Computed values

According to r²SCAN+rVV10, WMo3S6Se2 in Imm2 (at 0.5 GPa) has an effective mass of electrons of 0.62 mₑ.
According to DFT (LDA), monoclinic GaBiTa₂O₈ in Cm (remark: doubtful) has an effective mass of electrons of 3.65 mₑ.